DFT results

hexagonal MgB16N16 [P-6m2]
functional: DFT (r2SCAN)
volume: 19.7 Å³ per atom

TaC [P63/mmc], (10-10) surface, slab: large
functional: BEEF-vdW, on RPBE's structures
adsorption energy of O by BEEF-vdW: -1.97 eV

hexagonal calcium carbide [P63/mmc]
functional: HSE06+D3
formation energy: 0.07 eV per atom
experiment: CaC2 (C11, I4/mmm): formation enthalpy -59.8 kJ/mol, or -0.207 eV/atom (298 K)

orthorhombic strontium lutetium sulfide (SrLu2S4) [Pnma]
functional: r²SCAN+rVV10
shear modulus: 40 GPa
Young's modulus: 102 GPa

cubic Laves phase LaIr2
functional: DFT (r2SCAN)
spin polarisation of the current, negative for the minority spin: 0.00 %
lowest plasma frequency of any direction: 2.51 eV
highest plasma frequency of any direction: 2.51 eV
resistivity times mean free path: 31.7 10⁻¹⁶ Ω m²
resistivity times mean free path, along the best axis: 31.7 10⁻¹⁶ Ω m²
resistivity times mean free path, along the worst axis: 31.7 10⁻¹⁶ Ω m²

cubic iridium beryllium silicide (Ir2BeSi) [Fm-3m], interstitial H
functional: DFT (r2SCAN)
binding energy of one added H atom: -1.84 eV
volume that one added H atom takes up: 5.1 Å³
change of the cell's net moment with one H atom added: 0.36 μB

tetragonal intermetallic SrCoGa6 [P4/mmm], (211) face, no spin
functional: DFT (r2SCAN)
work function: 3.60 eV

Cd4SeS3 [Pm-3m]
functional: r²SCAN+rVV10
density: 6.28 g/cm³
energy above competing phases: 55 meV/atom
cohesive energy: 2.87 eV/atom

orthorhombic Na3Dy4CuPd24O32 [Imm2]
functional: DFT (r2SCAN)
volume: 11.9 Å³ per atom

trigonal Co4SbTe7 [P3m1]
functional: r²SCAN+rVV10
net magnetic moment: 0.00 μB per atom

monoclinic calcium aluminum tantalum oxide (Ca4AlTaO8) [P21/c]
functional: DFT (r2SCAN)
volume: 12.3 Å³ per atom

chalcopyrite BeSiN2 [I-42d]
functional: DD-r²SCANH
calculated band gap: 5.89 eV

Ba12Sr4Ca7Mo8O45(BO3) [P1]
functional: hybrid DFT (HSE06)
density: 5.44 g/cm³
energy above competing phases: 39 meV/atom

monoclinic EuAg16Hg7Ge8Te16Se16 [P2]
functional: r²SCAN+rVV10
formation energy: -0.20 eV per atom

monoclinic lithium manganese palladium sulfide (LiMnPd14S16) [C2]
functional: hybrid DFT (HSE06)
calculated band gap: 0.64 eV

monoclinic YMgB5O10 [P21/c], interstitial H
functional: DFT (r2SCAN)
binding energy of one added H atom: -2.74 eV
volume that one added H atom takes up: 1.8 Å³
change of the cell's net moment with one H atom added: 1 μB

tetragonal Cs2MgGeSe4 [I-42m], (110) face
functional: r²SCAN+rVV10
semilocal ionisation energy: 3.30 eV
semilocal electron affinity: 0.90 eV

monoclinic lithium lutetium chloride (Li3LuCl6) [C2]
functional: DFT (r2SCAN)
volume: 21.7 Å³ per atom

tetragonal Cu2AuPS4 [I-42m]
functional: HSE06+D3
calculated band gap: 2.03 eV

SrMgO2 [Pnma]
functional: DFT (r2SCAN)
density: 4.33 g/cm³
energy above competing phases: 104 meV/atom
cohesive energy: 5.17 eV/atom

Zn2Sn3Ta2O13 [P-1]
functional: DD-r²SCANH with spin-orbit coupling
excess of the least direct gap over the band gap by DD-r2SCANH: 0.01 eV

monoclinic HfSe2Cl2 [C2/m]
functional: hybrid DFT (HSE06)
calculated least direct gap: 1.69 eV
calculated band gap with spin-orbit coupling: 1.58 eV

trigonal Cd3In3As2PSe3 [P3m1]
functional: DFT (r2SCAN)
net magnetic moment: 0.00 μB per atom

hexagonal Ta3CdP2S2 [P-62m]
functional: DFT (r2SCAN)
net magnetic moment: 0.00 μB per atom

hexagonal Sr3MgCdAs2Se2 [P63mc]
functional: a fit to the RPA's screening (on r²SCAN's bands)
inverse range of the screening: 1.18 Å⁻¹

CrB-type yttrium monosilicide, (010) face
functional: RPBE
adsorption energy of N by RPBE: -0.62 eV

hexagonal scandium vanadium silicide (Sc3V2Si3) [P63/mcm]
functional: DFT (r2SCAN)
formation energy: -0.72 eV per atom

rhombohedral Li3Sr8Cu2Si4I2Cl3 [R-3m]
functional: r²SCAN+rVV10
volume: 26.8 Å³ per atom

tetragonal intermetallic NbIr5Sn2 [I4/mmm]
functional: DFT (r2SCAN)
density: 14.58 g/cm³
energy above competing phases: 267 meV/atom
cohesive energy: 6.27 eV/atom
states at Fermi level: 0.61 per eV per atom

monoclinic cobalt copper germanide (CoCu4Ge) [P21/m], (100) face
functional: DFT (r2SCAN)
surface energy: 1.33 J/m²

beta-InSe [P63/mmc]
functional: r²SCAN+rVV10
volume: 29.6 Å³ per atom

tetragonal CALGO [I4mm]
functional: hybrid DFT (HSE06)
calculated least direct gap: 4.98 eV
experiment: CaGdAlO4 (I4/mmm): band gap 4.5 eV (single crystal)